Calculated properties

Bi2PbS4 (#62) by r2SCAN's bands fitted to HSE06's (with spin-orbit coupling) => input bandgap (HSE06+SOC) 1.03 eV
Cr8O21 (#2), gap: own, wavelength: 612, thickness: 500 by r2SCAN with independent particles and r2SCAN's gap => polarization anisotropy of the absorption onset 0.39 eV, abs. coeff. (612 nm) 17.23 per μm, photovoltaic efficiency limit for an absorber thickness of 500 nm 29.8 %, IPA optical dielectric constant 6.42